DFT results

Ca2ZnP2 (calcium zinc phosphide) [Cmc21, orthorhombic], element: Zn
functional: r2SCAN, initial state alone
average Zn 2p3/2 binding energy in the initial-state approximation: 1020.99 eV
largest initial-state Zn 2p3/2 core-level shift between any two sites: 0.00 eV

ordered Cd0.75Zn0.25S [P-43m, cubic], element: Zn
functional: r2SCAN, initial state alone
average Zn 2p3/2 binding energy in the initial-state approximation: 1019.58 eV
largest initial-state Zn 2p3/2 core-level shift between any two sites: 0.00 eV